Simulation summary

1. SnGe$_2$SiO$_8$ (space group No. 65), [010] axis strained uniaxially by +0.8%: PBEsol cell volume per atom 9.7 A^3/atom